DFT results

According to transition-state theory on r²SCAN+rVV10, the reaction Hf(NMe2)4 → HfC8H24N4(H)* (in which the surface's O-H bond parts, with what it took from the surface in brackets; Hf(NMe2)4 = tetrakis(dimethylamido)hafnium) at a full inhibitor layer of CF3COOH (bound by CF3COOH + OH* → C2O2F3* + H2O; 4.2 per nm²), less one molecule per cell, on amorphous HfO₂ surface with an OH density of 6.7 nm⁻² (1.19 nm² surface unit cell, gas-phase pressure of 10 Pa) (remark: not checked against measurements; from a constrained structure, not a true saddle; one patch of a glass that a learned potential made; with estimated vibrations) has a log10 of the first-order pre-exponential factor for reaction of the adsorbed species in s⁻¹ at 250 °C of 9.9 and a log10 of the forward rate constant from the adsorbed state (s⁻¹) at 250 °C of 9.3.